Calculated properties

formula & space group & case & method & remark & result & experimental value \\
\hline
MnS2 & P63/mmc & - & RPA@PBEsol & doubtful: it includes the strain energy of another functional's geometry & formation energy -0.6 eV per atom & MnS2 (Pa-3): formation enthalpy = -53.5 kcal/mol, or -0.773 eV/atom (298 K) \\
Fe2CoPt & I4/mmm & - & WC & doubtful: it includes the strain energy of another functional's geometry & formation energy -0.1 eV per atom & - \\
Sr2La2CoRh & C2/m & periodic 2/2 multilayer & PBEsol & - & density of states within about 0.4 eV of the Fermi level 0.932 states/eV per atom & - \\
CuC2N3 & Cmcm & - & LDA & doubtful: it includes the strain energy of another functional's geometry & formation energy 0.3 eV per atom & - \\
Ta5VPdAu & Pmm2 & periodic 3/3 multilayer & PET-OMat-S (machine-learned potential) & - & formation energy -0.1 eV per atom & - \\
UCo2Ni2Sn & P-4m2 & periodic 2/2 multilayer & PBEsol & - & volume 14 Å³ per atom & - \\
RaN2 & C2/c & - & PET-MAD-S 1.6 (machine-learned potential) & - & formation energy -0.5 eV per atom & - \\
HfTiIr & Imma & - & r²SCAN & - & density of states within about 0.4 eV of the Fermi level 0.666 states/eV per atom & - \\